Q: What does rev-vdW-DF2 give for the band of the antisymmetric Si-C stretch of CH3 bonded to Si (mixed with the rock of CH3 bonded to Si; skeletal bend at Si bonded to two C and two O; one mode per cell) at the reacting site after the step O-H* + SiMe3(OEt) → O-SiMe2(OEt)* + CH4 on OH-terminated α-cristobalite SiO2(101) with 4.9 single Si-OH groups per nm² (1.6 nm² cell) (remark: such values missed their lab check in r2SCAN+rVV10; the product may have lower forms)?
A: The harmonic wavenumber is 789 cm-1.

Task: estimate the rev-vdW-DF2 result for the band of the antisymmetric B-H stretch of BH2 bonded to B (one mode per cell) at the reacting site after the step Si-H* + B2H6 → Si-B2H5* + H2 on Si(100)-(2×1) with the dangling bond of each dimer atom saturated by H (1.2 nm² cell) (remark: the product may have lower forms).
Answer: harmonic wavenumber 2614 cm-1

Q: What does r2SCAN+rVV10 give for the band of the antisymmetric deformation of CH3 bonded to C (4 modes per cell) at the reacting site after the step O-H* + GaEt3 → O-GaEt2* + C2H6 on OH-covered monoclinic HfO2(-111) (2.3 terminal OH nm⁻², 2.3 bridging OH nm⁻²) (1.3 nm² cell) (remark: such values missed their lab check in r2SCAN+rVV10; the product may have lower forms)?
A: The harmonic wavenumber (intensity-weighted mean) is 1484 cm-1 and the harmonic wavenumber with D in place of H is 1070 cm-1.

Q: What does PBEsol give for the band of the antisymmetric C-H stretch of CH3 bonded to N (the 2nd highest in wavenumber of 3 such; 2 modes per cell) at the reacting site after the step Hf(NMe2)4 → Hf(NMe2)3* + NMe2* on Ru(0001), with a quarter layer of O in hcp hollows (2×2) (1.0 nm² cell) (remark: such values missed their lab check in r2SCAN+rVV10; the product may have lower forms)?
A: The harmonic wavenumber (intensity-weighted mean) is 2925 cm-1.

Task: estimate the r2SCAN result for Ge on Ga's site next to interstitial O in beta-Ga2O3 [C2/m] (charge +1, at a 6-fold site of Ga and a 3-fold site of O, C1 symmetry, local vibrational mode: the only one, mainly a stretch of O-O) (remark: its lab check passed, but had no case like this).
Answer: harmonic wavenumber 1042 cm-1, harmonic wavenumber (¹⁸O in place of ¹⁶O at the defect's O) 1011 cm-1 and harmonic wavenumber (¹⁸O in place of ¹⁶O at an O 1.43 Å from the defect's O) 1016 cm-1

Task: estimate the HSE06 result for Al at a substitutional site next to C at a substitutional site in Ge (at the measured lattice, charge -1, C3v symmetry, local vibrational mode: the 2nd highest of 4, 2-fold degenerate).
Answer: harmonic wavenumber (64-site cell, one k-point) 544 cm-1

Q: What does r2SCAN+rVV10 give for the band of the rock of SiH2 bonded to two O (mixed with the bend of OH bonded to Ga and Si; one mode per cell) at the reacting site after the step O-SiH2(NHtBu)* + H2O → O-SiH2(OH)* + tBuNH2 (earlier: SiH2(NHtBu)2 binds at O-H and loses NHtBu as tBuNH2) on amorphous InGaZnO4 with 6.9 OH per nm² (1.2 nm² cell) (remark: such values missed their lab check in r2SCAN+rVV10; one small patch, and a learned potential made the glass; the product may have lower forms)?
A: The harmonic wavenumber is 672 cm-1.

Q: What does PBEsol give for the band of the C-H stretch of CH bonded to two C and two Mo (4 modes per cell) at the reacting site after the step RuCp2 → Ru(C5H5)* + C5H5* on clean Mo(110) (1.1 nm² cell) (remark: such values missed their lab check in r2SCAN+rVV10; the product may have lower forms)?
A: The harmonic wavenumber (intensity-weighted mean) is 3036 cm-1.

Q: What does HSE06 at r2SCAN's lattice give for a substitutional Si impurity at the Sn site in rutile SnO2 [No. 136] (charge 0, D2h symmetry, local vibrational mode: the highest of 3, mostly of atoms other than the defect's Si, in a phonon gap) (remark: its lab check passed, but had no case like this)?
A: The harmonic wavenumber is 421 cm-1.

Task: estimate the r2SCAN result for a substitutional Li impurity at the Zn site next to Li at an interstitial site in ZnO (charge 0, Cs symmetry, local vibrational mode: the highest of 8, shared by the defect's Li and Li) (remark: its lab check passed, but had no case like this; the structure may be metastable in r2SCAN).
Answer: harmonic wavenumber 711 cm-1 and harmonic wavenumber (⁶Li in place of ⁷Li at both of the defect's Li) 755 cm-1

Task: estimate the PBEsol result for the band of the C-H stretch of CH3 bonded to N (the lower in wavenumber of 2 such; 2 modes per cell) at the reacting site before the step SiMe3* → SiMe2* + Me* (earlier: SiMe3(NMe2) dissociates at its bond to NMe2) on clean Ir(111) (1.0 nm² cell) (remark: such values missed their lab check in r2SCAN+rVV10).
Answer: harmonic wavenumber (intensity-weighted mean) 2690 cm-1

Q: What does r2SCAN give for a substitutional B impurity at the Si site next to a substitutional P impurity at the Si site in 4H-SiC (4H polytype, charge 0, Cs symmetry, local vibrational mode: the 2nd highest of 3 found about its light atoms, in a phonon gap) (remark: its lab check passed, but had no case like this; the defect has a further local mode, which wasn't calculated)?
A: The harmonic wavenumber is 697 cm-1 and the harmonic wavenumber (¹⁰B in place of ¹¹B at the defect's B) is 704 cm-1.

Q: What does PBEsol give for the band of the O-H stretch of hydrogen-bonded OH bonded to two Al (the higher in wavenumber of 2 such; 3 modes per cell) at the reacting site after the step O-H* + Si(nPr)Cl3 → O-Si(nPr)Cl2* + HCl on hydroxyl-covered (0001) face of alpha-Al2O3 with 15.3 bridged OH groups/nm² (1.4 nm² cell) (remark: such values missed their lab check in r2SCAN+rVV10; the product may have lower forms)?
A: The harmonic wavenumber (intensity-weighted mean) is 3562 cm-1.

Q: What does PBEsol give for the band of the bend of OH bonded to three La (mixed with the bend of OH bonded to Hf and two La; the 3rd highest in wavenumber of 4 such; 6 modes per cell) at the reacting site before the step O-H* + O-HfCl3* → (O)2HfCl2* + HCl (earlier: HfCl4 binds at O-H and loses Cl as HCl) on hydroxyl-covered (0001) facet of hexagonal-phase La2O3 (10.0 OH/nm²) (1.2 nm² cell) (remark: such values missed their lab check in r2SCAN+rVV10; one of several forms of this termination)?
A: The harmonic wavenumber (intensity-weighted mean) is 517 cm-1.

Task: estimate the PBEsol result for the band of the symmetric N-H stretch of NH2 bonded to Hf (the higher in wavenumber of 2 such; one mode per cell) at the reacting site after the step N-H* + N-Hf(NH2)3* → (N)2Hf(NH2)2* + NH3 (earlier: HfCl4 binds at N-H and loses Cl as HCl, then NH3 replaces the grafted group's Cl with NH2, releasing HCl (three times)) on β-Si3N4(0001) with 6.0 NH2/nm² and 6.0 NH/nm² (1.5 nm² cell) (remark: such values missed their lab check in r2SCAN+rVV10; the product may have lower forms).
Answer: harmonic wavenumber 3421 cm-1

Task: estimate the PBEsol at r2SCAN's lattice result for a substitutional C impurity at the P site next to a substitutional Sn impurity at the In site in InP (charge 0, C3v symmetry, local vibrational mode: the 2nd highest of 2, 2-fold degenerate).
Answer: harmonic wavenumber (64-site cell, one k-point) 491 cm-1